Calculated properties

| Crystal | Space group | Functional | Result |
|---|---|---|---|
| trigonal Hf-Nb-Mo compound HfNb₆Mo₅ | P3m1 | r2SCAN meta-GGA | phonon-limited resistivity at 300 K along the best direction in r2SCAN 15.90 μΩ cm; ratio of the highest to the lowest resistivity by direction in r2SCAN 1.20; phonon-limited resistivity at 77 K by Ziman's formula in r2SCAN 2.39 μΩ cm; rise of the phonon-limited resistivity with temperature at 300 K in r2SCAN 0.367 % per K; Drude lifetime of the electrons at 300 K in r2SCAN 7.6 fs; plasma energy in r2SCAN 6.17 eV |
| hexagonal calcium carbide (CaC₆) | P6/mmm | r2SCAN meta-GGA | phonon-limited resistivity at 300 K along the best direction in r2SCAN 17.91 μΩ cm; ratio of the highest to the lowest resistivity by direction in r2SCAN 5.03; phonon-limited resistivity at 77 K by Ziman's formula in r2SCAN 3.59 μΩ cm; rise of the phonon-limited resistivity with temperature at 300 K in r2SCAN 0.421 % per K; Drude lifetime of the electrons at 300 K in r2SCAN 5.3 fs; plasma energy in r2SCAN 6.13 eV |
| tetragonal YB₂C₂ | P4/mbm | r2SCAN meta-GGA | phonon-limited resistivity at 300 K along the best direction in r2SCAN 16.70 μΩ cm; ratio of the highest to the lowest resistivity by direction in r2SCAN 1.03; phonon-limited resistivity at 77 K by Ziman's formula in r2SCAN 1.11 μΩ cm; rise of the phonon-limited resistivity with temperature at 300 K in r2SCAN 0.482 % per K; Drude lifetime of the electrons at 300 K in r2SCAN 10.6 fs; plasma energy in r2SCAN 5.22 eV |
| ScTiNbB6 | P-6m2 | r2SCAN meta-GGA | phonon-limited resistivity at 300 K along the best direction in r2SCAN 7.25 μΩ cm; ratio of the highest to the lowest resistivity by direction in r2SCAN 1.39; phonon-limited resistivity at 77 K by Ziman's formula 0.36 μΩ cm; rise of the phonon-limited resistivity with temperature at 300 K in r2SCAN 0.514 % per K; Drude lifetime of the electrons at 300 K in r2SCAN 43.0 fs; plasma energy in r2SCAN 3.77 eV |
| monoclinic Ag-Au-In compound Ag₃Au₃In | Cm | r2SCAN meta-GGA | phonon-limited resistivity at 300 K along the best direction in r2SCAN 5.37 μΩ cm; ratio of the highest to the lowest resistivity by direction in r2SCAN 1.36; phonon-limited resistivity at 77 K by Ziman's formula in r2SCAN 1.37 μΩ cm; rise of the phonon-limited resistivity with temperature at 300 K in r2SCAN 0.341 % per K; Drude lifetime of the electrons at 300 K in r2SCAN 13.9 fs; plasma energy in r2SCAN 7.55 eV |
| rhombohedral Ge₃Te₄ | R-3m | r2SCAN meta-GGA | phonon-limited resistivity at 300 K along the best direction in r2SCAN 53.33 μΩ cm; ratio of the highest to the lowest resistivity by direction in r2SCAN 2.96; phonon-limited resistivity at 77 K by Ziman's formula in r2SCAN 14.97 μΩ cm; rise of the phonon-limited resistivity with temperature at 300 K in r2SCAN 0.342 % per K; Drude lifetime of the electrons at 300 K in r2SCAN 4.4 fs; plasma energy in r2SCAN 4.02 eV |
| trigonal lithium hafnium cadmium boride (LiHfCdB₃) | P-3m1 | r2SCAN meta-GGA | phonon-limited resistivity at 300 K along the best direction in r2SCAN 14.27 μΩ cm; ratio of the highest to the lowest resistivity by direction in r2SCAN 6.80; phonon-limited resistivity at 77 K by Ziman's formula in r2SCAN 3.96 μΩ cm; rise of the phonon-limited resistivity with temperature at 300 K in r2SCAN 0.375 % per K; Drude lifetime of the electrons at 300 K 10.9 fs; plasma energy in r2SCAN 4.74 eV |
| tetragonal vanadium chromium silicide (VCr₂Si₆) | I4/mmm | r2SCAN meta-GGA | phonon-limited resistivity at 300 K along the best direction in r2SCAN 23.78 μΩ cm; ratio of the highest to the lowest resistivity by direction in r2SCAN 5.61; phonon-limited resistivity at 77 K by Ziman's formula in r2SCAN 2.14 μΩ cm; rise of the phonon-limited resistivity with temperature at 300 K 0.437 % per K; Drude lifetime of the electrons at 300 K in r2SCAN 22.6 fs; plasma energy in r2SCAN 2.57 eV |
| orthorhombic scandium zinc aluminum germanide (Sc₃ZnAl₇Ge) | Cmcm | r2SCAN meta-GGA | phonon-limited resistivity at 300 K along the best direction in r2SCAN 11.06 μΩ cm |
| Sc2Cu3Al5 | Cmc21 | r2SCAN meta-GGA | phonon-limited resistivity at 300 K along the best direction in r2SCAN 15.99 μΩ cm; ratio of the highest to the lowest resistivity by direction in r2SCAN 5.49; phonon-limited resistivity at 77 K by Ziman's formula in r2SCAN 3.66 μΩ cm; rise of the phonon-limited resistivity with temperature at 300 K in r2SCAN 0.381 % per K; Drude lifetime of the electrons at 300 K in r2SCAN 13.5 fs; plasma energy in r2SCAN 3.54 eV |
| B2 MgRh | - | r2SCAN meta-GGA | phonon-limited resistivity at 300 K along the best direction in r2SCAN 4.39 μΩ cm; ratio of the highest to the lowest resistivity by direction in r2SCAN 1.00; phonon-limited resistivity at 77 K by Ziman's formula in r2SCAN 0.77 μΩ cm; rise of the phonon-limited resistivity with temperature at 300 K 0.357 % per K; Drude lifetime of the electrons at 300 K in r2SCAN 21.5 fs; plasma energy in r2SCAN 7.21 eV |
| cubic Li-Ca-Al compound LiCa₂Al | Fm-3m | r2SCAN meta-GGA | phonon-limited resistivity at 300 K along the best direction in r2SCAN 55.59 μΩ cm; ratio of the highest to the lowest resistivity by direction in r2SCAN 1.00; phonon-limited resistivity at 77 K by Ziman's formula in r2SCAN 8.44 μΩ cm; rise of the phonon-limited resistivity with temperature at 300 K in r2SCAN 0.364 % per K; Drude lifetime of the electrons at 300 K in r2SCAN 11.8 fs; plasma energy in r2SCAN 2.73 eV |